According to r²SCAN, orthorhombic ZrSeTe (I2_12_12_1) has a strong optical absorption onset E_onset at 10 μm⁻¹ of 1.936 eV, a R(589 nm) of 30.08 %, a n(589 nm) of 3.348, an imaginary part of the refractive index at 589 nm of 0.497, a n(193 nm) of 1.532 and an imaginary part of the refractive index at 193 nm of 1.151.

At the HSE level, monoclinic B6As5Sb (Pm) shows a strong optical absorption onset E_onset at 10 μm⁻¹ of 3.763 eV, a R(589 nm) of 27.14 %, a n(589 nm) of 3.175, an imaginary part of the refractive index at 589 nm of 0.002, a n(193 nm) of 3.587 and an imaginary part of the refractive index at 193 nm of 3.653.

According to r²SCAN, triclinic cadmium diarsenate (P-1) (using the Mg2As2O7 cell parameters) has a strong optical absorption onset E_onset at 10 μm⁻¹ of 4.546 eV, a R(589 nm) of 10.64 %, a n(589 nm) of 1.968, an imaginary part of the refractive index at 589 nm of 0.000, a n(193 nm) of 2.136 and an imaginary part of the refractive index at 193 nm of 0.547.

At the MGGAC level, tetragonal magnesium dicarbide (P4_2/mnm) (biaxially strained by +1.6% in the (001) plane, cell otherwise fixed) shows a strong optical absorption onset E_onset at 10 μm⁻¹ of 5.297 eV, a R(589 nm) of 11.78 %, a n(589 nm) of 2.045, an imaginary part of the refractive index at 589 nm of 0.000, a n(193 nm) of 2.667 and an imaginary part of the refractive index at 193 nm of 0.839.

At the CAM-B3LYP level, PbAl2SnO6 (Amm2) shows a strong optical absorption onset E_onset at 10 μm⁻¹ of 5.709 eV, a R(589 nm) of 9.927 %, a n(589 nm) of 1.920, an imaginary part of the refractive index at 589 nm of 0.000, a n(193 nm) of 2.316 and an imaginary part of the refractive index at 193 nm of 0.270.

At the MS1 level, trigonal YLuN2 (P-3m1) (at a pressure of 4 GPa) shows a strong optical absorption onset E_onset at 10 μm⁻¹ of 1.130 eV, a R(589 nm) of 26.41 %, a n(589 nm) of 2.838, a n(193 nm) of 2.447 and an imaginary part of the refractive index at 193 nm of 1.071.

According to HSE, 2H-YCuO2 (P6_3/mmc) (biaxially strained by -4.5% in the (0001) plane, cell otherwise fixed) has a strong optical absorption onset E_onset at 10 μm⁻¹ of 4.160 eV, a R(589 nm) of 11.81 %, a n(589 nm) of 2.047, an imaginary part of the refractive index at 589 nm of 0.000, a n(193 nm) of 1.701 and an imaginary part of the refractive index at 193 nm of 0.774.

According to evGW0@r2SCAN, orthorhombic B4BiAsSb2 (Amm2) (biaxial ε∥ = +0.8%, (001) plane) has a strong optical absorption onset E_onset at 10 μm⁻¹ of 3.006 eV, a R(589 nm) of 31.94 %, a n(589 nm) of 3.598, an imaginary part of the refractive index at 589 nm of 0.064, a n(193 nm) of 2.181 and an imaginary part of the refractive index at 193 nm of 3.171.

According to GW (G0W0@r2SCAN), trigonal Bi2CN2O2 (P-3m1) has a strong optical absorption onset E_onset at 10 μm⁻¹ of 3.338 eV, a R(589 nm) of 19.01 %, a n(589 nm) of 2.546, an imaginary part of the refractive index at 589 nm of 0.000, a n(193 nm) of 2.526 and an imaginary part of the refractive index at 193 nm of 2.116.

According to CAM-B3LYP, tetragonal TiGeO4 (I-4) has a strong optical absorption onset E_onset at 10 μm⁻¹ of 9.749 eV, a R(589 nm) of 3.617 %, a n(589 nm) of 1.470, an imaginary part of the refractive index at 589 nm of 0.000, a n(193 nm) of 1.573 and an imaginary part of the refractive index at 193 nm of 0.000.

At the GGA-PBEsol level, chalcopyrite silver aluminum diselenide (+1.6% uniaxial deformation along [110], cell otherwise fixed) shows a strong optical absorption onset E_onset at 10 μm⁻¹ of 2.614 eV, a R(589 nm) of 26.29 %, a n(589 nm) of 3.085, an imaginary part of the refractive index at 589 nm of 0.232, a n(193 nm) of 1.993 and an imaginary part of the refractive index at 193 nm of 2.043. As measured, unstrained AgAlSe2 (chalcopyrite, I-42d) has a refractive index of 2.47.

At the PBEsol+D3(BJ) level, SrCuSF (P4/nmm) (-3.6% uniaxial strain along [001]) shows a strong optical absorption onset E_onset at 10 μm⁻¹ of 2.745 eV, a R(589 nm) of 22.76 %, a n(589 nm) of 2.821, an imaginary part of the refractive index at 589 nm of 0.089, a n(193 nm) of 2.092 and an imaginary part of the refractive index at 193 nm of 0.933.

According to HSEsol, cubic ordered Al0.75In0.25N (Pm-3m) has a strong optical absorption onset E_onset at 10 μm⁻¹ of 5.347 eV, a R(589 nm) of 15.73 %, a n(589 nm) of 2.315, an imaginary part of the refractive index at 589 nm of 0.000, a n(193 nm) of 3.064 and an imaginary part of the refractive index at 193 nm of 0.385.

At the HSE level, cubic ordered Hg0.75Cd0.25S (P-43m) shows a strong optical absorption onset E_onset at 10 μm⁻¹ of 2.012 eV, a R(589 nm) of 23.08 %, a n(589 nm) of 2.743, an imaginary part of the refractive index at 589 nm of 0.503, a n(193 nm) of 2.415 and an imaginary part of the refractive index at 193 nm of 1.125.

At the GGA-PBEsol level, orthorhombic Ga2GeO5 (Cmcm) shows a strong optical absorption onset E_onset at 10 μm⁻¹ of 4.189 eV, a R(589 nm) of 12.07 %, a n(589 nm) of 2.065, an imaginary part of the refractive index at 589 nm of 0.000, a n(193 nm) of 2.274 and an imaginary part of the refractive index at 193 nm of 0.617.

At the LAK level, MgCdTe2 (Amm2) (+3% uniaxial strain along [010]) shows a strong optical absorption onset E_onset at 10 μm⁻¹ of 2.797 eV, a R(589 nm) of 22.11 %, a n(589 nm) of 2.764, an imaginary part of the refractive index at 589 nm of 0.162, a n(193 nm) of 1.685 and an imaginary part of the refractive index at 193 nm of 2.468.